Crystal & Symmetry & Theory & Remark & Alloy formation enthalpy from the C2/m parent compounds Ga₂Se₃ and Ga₂Te₃ [meV atom⁻¹] \\
\hline
monoclinic Ga₂Te₂Se & Cm, monoclinic & r2SCAN & doubtful: it includes the strain energy of another functional's geometry & 20.56 \\